Calculated properties

rev-vdW-DF2 gives an ordered monolayer of the phosphonic acid C4H11O3P (R-PO(OH)2 → RPO3* + H2, R = butyl) on clean Cu(111) (surface density 3.64 molecules per nm², 1 in each cell) (remark: this kind of calculation missed its lab check; such changes were mostly too negative) a work function shift relative to the uncoated surface of -0.73 eV.
r²SCAN gives an O atom (neighbours Zn at 1.88 Å (which has 3 O), Zn at 1.90 Å (4 O), In at 2.07 Å (5 O); H at 2.27 Å; 2.27 Å from the defect) at an O vacancy holding two H (charge +1; as two H on metals; the missing O was bonded to 1 In and 3 Zn; nearest metals Zn at 1.8 Å, Zn at 2.1 Å, In at 2.1 Å, Zn at 2.6 Å and Zn at 3.5 Å) in amorphous In-Ga-Zn oxide (In:Ga:Zn = 1:1:2) (remark: a learned potential made the glass; this form is never the stable one in HSE06) a spin-up minus spin-down s-electron count in the atomic PAW sphere of 0.002 electrons and a spin-up minus spin-down p occupancy of the atom's PAW sphere of 0.082 electrons.
HSE06-D3(BJ)//r²SCAN+rVV10 predicts that the reaction O-H* + SiMe3(NC4H8) → O-SiMe2(NC4H8)* + CH4 (first ligand exchange) on alpha-cristobalite SiO2 (101) surface, single silanol coverage 4.9 /nm² (surface cell area 1.63 nm²) (remark: r2SCAN+rVV10 missed its lab check on barriers) has a ΔE‡ (from the adsorbed state) of 1.98 eV, a relative energy of the transition state (zero = separated reactants) of 0.91 eV and a reverse reaction barrier relative to the adsorbed product state of 2.97 eV.
transition-state theory on rev-vdW-DF2//r²SCAN+rVV10 predicts that the reaction SiH2CH3* + H* → SiH2* + CH4(g) (elimination from an adsorbed fragment; the group's CH3 leaves with the other site's H) at two bonded surface atoms (Ge-SiH2CH3 and Ge-H) on otherwise H-covered Si(110) (1.25 nm² cell) (remark: not checked against measurements) has a log10 of the rate constant of crossing the barrier in s⁻¹ (from the start of the path, 400 °C) of -3.8, a log10 of the rate constant of crossing the barrier in s⁻¹ (from the start of the path, 600 °C) of 0.2, a log10 of the rate constant of crossing the barrier in s⁻¹ (from the start of the path, 800 °C) of 2.7 and a log10 of the rate constant of crossing the barrier in s⁻¹ (from the start of the path, 1000 °C) of 4.4.
ωB97M(2)//PBE0-D3(BJ) predicts that the gas-phase reaction Ti(NMe2)3(Me-amd) → Ti(NMe2)3 + Me-amd (Me-amd: N,N'-dimethylacetamidinato) (remark: not checked against measurements) has a bond dissociation energy at 298 K (as an enthalpy) of 395.0 kJ mol⁻¹.
harmonic transition-state theory on optB88-vdW//rev-vdW-DF2 predicts that the decomposition of surface-bound CH3NCH to surface-bound CH3N and CH on silicon-terminated NbSi2(10-12) (remark: the same calculation in rev-vdW-DF2 missed its lab check on barriers) has a log₁₀ of the forward rate constant kf (s⁻¹) at 200 °C of 7.6, a log₁₀ of the forward rate constant kf (s⁻¹) at 300 °C of 8.6, a log₁₀ of the forward rate constant kf (s⁻¹) at 400 °C of 9.3 and a base-10 logarithm of the per-site reverse rate constant in s⁻¹ at 300 °C and unit coverages of -1.7.
r²SCAN gives N on C's site next to interstitial O in 4H-SiC in P63mc (4H polytype, charge +1, on the C site with 4 Si at 1.88 to 1.90 Å) (remark: such values missed their lab check) an initial-state C 1s core-level binding energy shift relative to the pristine crystal for an atom 2.5 Å from the defect center of 1.35 eV, an initial-state EB(defective) − EB(pristine) for C 1s, averaged over 2 atoms 2.7 Å from the defect center of 0.54 eV, an initial-state EB(defective) − EB(pristine) for C 1s, averaged over 2 atoms 2.8 Å from the defect center of 0.44 eV, an initial-state EB(defective) − EB(pristine) for C 1s, averaged over 2 atoms 3.2 Å from the defect center of 0.56 eV and an initial-state EB(defective) − EB(pristine) for C 1s, averaged over 2 atoms 3.6 Å from the defect center of 0.45 eV.
r²SCAN gives an ordered alloy with yttrium at a site fraction x = 1/8 on the aluminum sublattice of Al1 N1 in P6_3mc, No. 186 (wurtzite phase, neutral Al7YN8 cell with P3m1 symmetry, sheared on the (10-10) plane in the [-12-10] direction, all other stresses relaxed to zero) an interatomic distance of the most elongated Al-N neighbor pair at 17.5% applied shear strain of 2.046 angstrom, an interatomic distance of the most elongated Al-N neighbor pair at 21% applied shear strain of 2.077 angstrom, an interatomic distance of the most elongated Al-N neighbor pair at 24.5% applied shear strain of 2.112 angstrom and an interatomic distance of the most elongated Al-N neighbor pair at 28% applied shear strain of 2.136 angstrom.
PBE0-D3(BJ)//ωB97X-D3(BJ) predicts that gaseous MoSCl⁺ (triplet, cation of: chlorosulfidomolybdenum) (remark: the singlet is spin-contaminated, so the true gap is probably about twice this) has a singlet energy relative to the triplet (without ZPE) of 0.38 eV.
HSE06 on r²SCAN geometries predicts that a Zn atom (bonded to 4 O; 3.66 Å from the defect) at interstitial H (charge +1; as a hydroxyl; nearest metals Zn at 2.3 Å, In at 2.6 Å, In at 2.8 Å, In at 2.9 Å and Zn at 3.2 Å) in amorphous indium zinc oxide with an atomic In:Zn ratio of 1:2 (remark: such values missed their lab check; a learned potential made the glass) has a C_Q (e²qQ/h) of ⁶⁷Zn of 15.6 MHz.
transition-state theory on ωB97M-V//PBE0-D3(BJ) predicts that the gas-phase reaction Si(NiPr2)(OMe)3 → Si(NHiPr)(OMe)3 + propene (remark: not checked against measurements) has a log10 k_uni (s⁻¹) in the high-pressure limit at 200 °C of -19.4, a log10 k_uni (s⁻¹) in the high-pressure limit at 300 °C of -13.7 and a log10 k_uni (s⁻¹) in the high-pressure limit at 400 °C of -9.6.
r²SCAN ΔSCF gives a vacancy of Hf next to a vacancy of O in monoclinic HfO2 in P21/c (charge -2, on the O site with 3 Hf at 2.04 to 2.14 Å, atom: O with 2 Hf at 1.93 to 2.00 Å, 2.1 Å from the defect) (remark: such values missed their lab check) an O 1s binding energy shift with respect to the corresponding site in the pristine bulk of -1.47 eV, an O 1s BE shift referenced to the mean over O sites in the pristine host of -1.72 eV, an initial-state O 1s binding-energy shift with respect to the corresponding site in the pristine crystal of -1.35 eV and a final-state term of the O 1s CLS (referenced to the equivalent site in the defect-free bulk) of -0.12 eV.